First-principles data

Compound & System & Functional & Remark & Result \\
\hline
InAlP$_2$ (P-4m2) with Si replacing 6.25% of the P atoms, i.e. 1.4×10²¹ Si atoms per cm³ & ordered alloy, periodically repeated neutral dopants, lattice constants fixed at the undoped r2SCAN values & DFT-r2SCAN & not checked against measurements & mean linear lattice strain if the cell were freed 0.236 %; lattice strain along c if the cell were freed 0.660 %; lattice strain perpendicular to c if the cell were freed 0.024 %; linear lattice strain per dopant density 1.73 Å³; calculated change in the band gap from the dopants' lattice strain alone -0.010 eV \\
MgZnO$_2$, Pmc2₁ phase, with 6.25% of Zn replaced by Ga (1.3 × 10^21 cm^-3) & ordered alloy, periodically repeated neutral dopants, lattice constants fixed at the undoped r2SCAN values & DFT-r2SCAN & not checked against measurements & mean linear lattice strain if the cell were freed 0.156 %; lattice strain along a if the cell were freed 0.128 %; lattice strain along b if the cell were freed 0.119 %; lattice strain along c if the cell were freed 0.221 %; linear lattice strain per dopant density 1.18 Å³; calculated change in the band gap from the dopants' lattice strain alone -0.016 eV \\
F-43m phase of AlSb with Ge-for-Al substitution at 6.25% of the Al positions (doping level 1.1×10²¹ cm⁻³) & periodic neutral dopants, pristine r2SCAN+rVV10 cell & DFT-r2SCAN & not checked against measurements & mean linear lattice strain if the cell were freed 0.145 %; linear lattice strain per dopant density 1.35 Å³; calculated change in the band gap from the dopants' lattice strain alone 0.006 eV \\
SiGe:Mn (F-43m, N_Mn = 3.7×10²⁰ cm⁻³, 1.56% of Ge sites) & ordered alloy, periodically repeated neutral dopants, lattice constants fixed at the undoped r2SCAN values & DFT-r2SCAN & not checked against measurements & mean linear lattice strain if the cell were freed 0.024 %; linear lattice strain per dopant density 0.65 Å³; calculated change in the band gap from the dopants' lattice strain alone 0.001 eV \\
fluorine-doped 2H-MoSe$_2$ (P63/mmc) at a doping level of 3.2×10²⁰ atoms/cm³ (1% Se-site substitution) & bulk layered crystal, periodic array of neutral dopants, at the undoped r2SCAN+rVV10 lattice, site symmetry m & r2SCAN+rVV10 & not checked against measurements; another form is close in energy, and other methods may prefer it & mean linear lattice strain if the cell were freed -0.054 %; lattice strain along c if the cell were freed 0.000 %; lattice strain perpendicular to c if the cell were freed -0.081 %; linear lattice strain per dopant density -1.67 Å³; calculated change in the band gap from the dopants' lattice strain alone 0.001 eV \\